Simulation summary

When CsKSi2 (P23) is calculated with HSE06, the computed band-gap energy is 1.7 eV. We ran r²SCAN on Bi3GeVMoO12 (Fdd2) and found that its G is 31 GPa and its elastic modulus is 85 GPa. We ran r2SCAN+rVV10 on GaC5NH5I3 (No. 2) and found that its E_f is -0.2 eV per atom. We ran r2SCAN+rVV10 on Na7Ba8AgTe8F8 (No. 111) and found that its E_f is -2.5 eV per atom. When Nd2Ru5B4 (010) (No. 69) is calculated with r²SCAN, the energy of oxygen adsorption with the regularized-restored SCAN (r²SCAN) functional is -2.32 eV, the energy of nitrogen adsorption with the regularized-restored SCAN (r²SCAN) functional is -1.72 eV and the r2SCAN adsorption energy of N relative to that of O is 0.60 eV. When Sr5V3O13 (No. 174) is calculated with HSE06, the computed minimum direct band gap is 3.76 eV and the computed Eg^SOC is 3.73 eV. When CuGa3O5 (No. 187) is calculated with r2SCAN+U+rVV10, the E_f is -1.9 eV per atom. We ran r²SCAN on Ti3O2N2 (No. 166) and found that its bulk elastic modulus is 87 GPa. We ran r²SCAN on Ti6AlC4 (Cmcm) and found that its cell volume per atom is 12 Å³ per atom. We ran r²SCAN on Rb2ZnSiH6 (01-18) (No. 166) and found that its surface formation energy is 0.1 J/m2. When MnCo5Pt4 (No. 5) is calculated with r²SCAN, the max. atomic moment is 3.74 Bohr magnetons, the saturation magnetization is 1.36 T, the modulus of the electron spin polarization P(EF) is 42 % and the min(E_non-FM) − EFM is 12 meV per magnetic atom. We ran rev-vdW-DF2 on rhombohedral MoS2 and found that its mass density is 4.96 g/cm^3 and its E_compound − E_competing phases is -291 meV atom⁻¹. Experimentally, MoS2 (R3m) has a density of 5.0098 g/cm³ (3R, single crystal). We ran r2SCAN+rVV10 on VO(AsO4) (P4/nmm) and found that its mass density is 4.01 g/cm^3 and its E_coh per atom is 5.05 eV per atom. We ran HSE06 on Cu6Mg3Zn4Al4Se16 (P1) and found that its computed minimum direct band gap is 1.86 eV. We ran r²SCAN on a H_i center in BaPd (No. 63) and found that its change in total magnetization of the cell upon insertion of one H atom is 0.00 Bohr magnetons. We ran r²SCAN on Sr3Bi2O (No. 55) and found that its E_f is -1.6 eV per atom.